Formula & Space group & System & Theory & Remark & Result \\
\hline
LaY5Sb6 & C2/m & - & HSE06 & doubtful: it includes the strain energy of another functional's geometry & enthalpy of formation -1.41 eV per atom \\
Li$_{4}$Mg$_{2}$Sn$_{2}$SeS$_{7}$ & P1 & - & r2SCAN & - & m$_{e}$* 0.47 mₑ \\
Pb$_{2}$O$_{3}$(001) surface & P2$_{1}$/c & 14.4 Å thick layer & r2SCAN & - & CBM depth below vacuum 4.43 eV \\
Sr2MgPd4Sb3 & P-4m2 & Bi substituting for Sb (5-fold site), 6.67% Bi & PBEsol & - & electronic DOS in a window of about ±0.4 eV centered on the Fermi energy 0.431 states/eV per atom \\
ZnAl$_{2}$SeTe$_{3}$ & P1 & neutral selenium antisite on the aluminum site (Se$_{Al}$) (site 1 of 2), 35-atom simulation cell & HSE06 & - & calculated E$_{gap}$ (HOMO-LUMO) 0.833 eV; total magnetization of the cell 1 μ_B; largest local magnetic moment (spin contribution) 0.204 μ_B \\
AuNiBi$_{2}$(10$\bar{1}$0) surface & P$\bar{3}$m1 & 3.8 Å thick layer & r2SCAN+rVV10 & doubtful & work function Φ 4.25 eV \\
eta-Fe$_{5}$Si$_{3}$ & - & substitutional lithium impurity at the iron site (Li$_{Fe}$) (8-fold site), x_Li = 10% & BEEF-vdW & - & electronic DOS in a window of about ±0.4 eV centered on the Fermi energy 0.764 states/eV per atom; DOS spin polarization near E$_{F}$ -27.42 %; total magnetization of the cell 11.61 μ_B; largest local magnetic moment (spin contribution) 1.610 μ_B \\
Bi2AsTe & R-3m & (10-10) surface, 5.2 Å film & PBEsol & - & calculated band gap 0.00 eV \\
Zr$_{7}$TaC$_{4}$ & P3m1 & - & HSEsol & - & calculated band gap 0.00 eV \\
ordered MgS$_{0.25}$Te$_{0.75}$ & Pmn2$_{1}$ & substitutional selenium impurity at the sulfur site (Se$_{S}$), site fraction 1/4 & HSE06 & doubtful: it includes the strain energy of another functional's geometry & substitutional energy 0.20 eV \\
Ca2Pd5PtAl4 & Cmmm & - & SevenNet-0 (machine-learned potential) & - & Debye temperature derived from elastic moduli 298.1 K \\
Rb$_{3}$KThSe$_{4}$ & P1 & - & PBEsol & doubtful & harmonic average of the effective mass of holes over crystal directions 1.306 mₑ \\